Simulation summary

| formula | method | remark | enthalpy of reaction at 298 K [kJ mol⁻¹] | ΔG_rxn (100 °C, 1 bar) [kJ mol⁻¹] | ΔG_rxn (200 °C, 1 bar) [kJ mol⁻¹] | ΔG_rxn (300 °C, 1 bar) [kJ mol⁻¹] | ΔG_rxn (400 °C, 1 bar) [kJ mol⁻¹] |
|---|---|---|---|---|---|---|---|
| the gas-phase protolysis MoHCp(CO)3 + HI → MoHI(CO)3 + CpH | ωB97M-V//ωB97X-D3(BJ) | this method missed its lab check on transition metals' reaction enthalpies | 134.6 | 116.8 | 112.3 | 107.9 | 103.7 |